First-principles data

## copper(II) metasilicate (Pmma)
evGW0@r2SCAN results
remark: not the ground state
computed energy of the lowest unoccupied state relative to the highest occupied state: 5.671 eV

## Ca₂LaRuO₆ (R3̄), Ir_Ru defect, substitution level 1/4
DFT-HSE06 results
computed energy of the lowest unoccupied state relative to the highest occupied state: 1.233 eV
net magnetic moment of the simulation cell (spin only): 11 μ_B
largest atomic spin magnetic moment: 2.217 μ_B

## ZrSSe (Pm), Nb_Zr defect (next to 4 S and 2 Se), substitution level 1/8
rVV10 results
computed energy of the lowest unoccupied state relative to the highest occupied state: 0.000 eV

## Ga₇P₄Sb₃ (Cm)
DFT-HSE06 results
computed energy of the lowest unoccupied state relative to the highest occupied state: 0.085 eV

## NaSrCuF₆ (P312), Srᵢ⁰ defect, 27-atom supercell
DD-r2SCANH results
computed energy of the lowest unoccupied state relative to the highest occupied state: 6.145 eV
net magnetic moment of the simulation cell (spin only): 4 μ_B
largest atomic spin magnetic moment: 1.462 μ_B

## YSc₄AlN₆ (Pm), v_N⁰ defect (next to 6 Sc), 24-atom supercell
r2SCAN+D3(BJ) results
computed energy of the lowest unoccupied state relative to the highest occupied state: 0.000 eV

## In₅AlP₅Sb (P3m1)
mBEEF results
computed energy of the lowest unoccupied state relative to the highest occupied state: 0.000 eV

## In₃Ga₄As₂Sb₅ (P1), Ge_As defect (next to 3 Ga and 1 In), substitution level 1/4
DFT-PBEsol results
computed energy of the lowest unoccupied state relative to the highest occupied state: 0.000 eV

## InGaB₂P₄ (Amm2), Pb_In defect, substitution level 1/4
DFT (LDA) results
computed energy of the lowest unoccupied state relative to the highest occupied state: 0.000 eV

## Zn6SSe2Te3 (Cm), neutral Zn interstitial, 24-atom cell
DFT-PBEsol results
computed energy of the lowest unoccupied state relative to the highest occupied state: 0.192 eV

## Pb₆SnS₇ (R3̄), Se_S defect (next to 5 Pb and 1 Sn), 7.14% Se-doped
DFT (LDA) results
computed energy of the lowest unoccupied state relative to the highest occupied state: 0.177 eV

## HfTi3Ni4Si4 (P-43m), neutral Ni-on-Ti antisite, 24-atom cell
DFT-r2SCAN results
remark: doubtful: the moment doesn't fit the electron count, so bands are partly filled on this k-mesh
computed energy of the lowest unoccupied state relative to the highest occupied state: 0.000 eV

## In₅Ga₂AlN₈ (P3m1), Cd_In defect (site 1 of 5), substitution level 1/20
DFT-HSE06 results
remark: doubtful: a missing or small moment may come from starting with too little spin, or none
computed energy of the lowest unoccupied state relative to the highest occupied state: 0.000 eV

## SrBi₂O₄ (C2/m), Cd_Bi defect (site 1 of 2), substitution level 1/8
DFT-HSE06 results
computed energy of the lowest unoccupied state relative to the highest occupied state: 1.711 eV
net magnetic moment of the simulation cell (spin only): 1 μ_B
largest atomic spin magnetic moment: 0.659 μ_B

## cadmium(II) oxide (P3m1), Zn_Cd defect (site 2 of 6), substitution level 1/24
vdW-DF results
computed energy of the lowest unoccupied state relative to the highest occupied state: 0.000 eV

## cubic antiperovskite Ca₃SnO, Ge_Sn defect, substitution level 1/8
r2SCAN+D3(BJ)-ATM results
computed energy of the lowest unoccupied state relative to the highest occupied state: 0.134 eV

## arsenic(III) selenide (C2/m), vanadium at the arsenic position (3-fold site), substitution level 1/12
rVV10 results
computed energy of the lowest unoccupied state relative to the highest occupied state: 0.073 eV

## VNbO₄ (Pmma)
HISS results
computed energy of the lowest unoccupied state relative to the highest occupied state: 2.644 eV
largest atomic spin magnetic moment: 1.561 μ_B

## Ga₃AlP₃Sb (R3m), v_Sb⁰ defect, 32-atom supercell
BLYP results
remark: doubtful: the moment doesn't fit the electron count, so bands are partly filled on this k-mesh
computed energy of the lowest unoccupied state relative to the highest occupied state: 0.000 eV

## chalcopyrite zinc tin diphosphide, As_Zn defect, substitution level 1/8
DFT-PBEsol results
computed energy of the lowest unoccupied state relative to the highest occupied state: 0.000 eV

## pyrite-type palladium dinitride, As_N defect, substitution level 1/32
DFT-HSE06 results
remark: doubtful: the k-points may have missed a band edge, or a crossing of bands
computed energy of the lowest unoccupied state relative to the highest occupied state: 0.092 eV

## Ga3Al3N4P2 (P-4m2), Se substituting for P, 1 in 8
MGGAC results
computed energy of the lowest unoccupied state relative to the highest occupied state: 0.000 eV

## WMoS3Te (R3m), neutral Mo interstitial, 24-atom cell
rVV10 results
computed energy of the lowest unoccupied state relative to the highest occupied state: 0.000 eV

## Ga₃AlAs₃Sb (R3m)
GAM results
computed energy of the lowest unoccupied state relative to the highest occupied state: 0.000 eV

## Pb₅HgTe₆ (C2/m), Se_Te defect (site 1 of 2), substitution level 1/24
GAM results
computed energy of the lowest unoccupied state relative to the highest occupied state: 0.000 eV

## calcium pyroniobate (Fd3̄m), Ag_Ca defect, substitution level 1/8
evGW0@r2SCAN results
computed energy of the lowest unoccupied state relative to the highest occupied state: 2.175 eV

## In₂Al₄P₃Sb₃ (P3m1), Si_In defect (next to 3 P and 1 Sb), substitution level 1/8
DFT-HSE06 results
computed energy of the lowest unoccupied state relative to the highest occupied state: 0.000 eV

## elpasolite Rb₂NaCuF₆, Au_Cu defect, substitution level 1/4
DD-r2SCANH results
computed energy of the lowest unoccupied state relative to the highest occupied state: 5.079 eV
net magnetic moment of the simulation cell (spin only): 4 μ_B
largest atomic spin magnetic moment: 1.347 μ_B

## CuBiMo₂O₈ (P1), Bi_Mo⁰ defect (5-fold site), 36-atom supercell
DD-PBE0 results
computed energy of the lowest unoccupied state relative to the highest occupied state: 1.495 eV
net magnetic moment of the simulation cell (spin only): 1 μ_B
largest atomic spin magnetic moment: 0.670 μ_B

## AuCoO₂ (P6₃/mmc), Pb_Co defect, 25% Pb-doped
r2SCAN+SOC results
computed energy of the lowest unoccupied state relative to the highest occupied state: 0.000 eV

## AcAlS3 (C2/m), As substituting for S (next to 2 Al), 1 in 18
DFT-HSE06 results
computed energy of the lowest unoccupied state relative to the highest occupied state: 1.263 eV
net magnetic moment of the simulation cell (spin only): 1 μ_B
largest atomic spin magnetic moment: 0.305 μ_B

## Sn₂GeSi₂ (C2/m)
r2SCAN+rVV10 results
computed energy of the lowest unoccupied state relative to the highest occupied state: 0.000 eV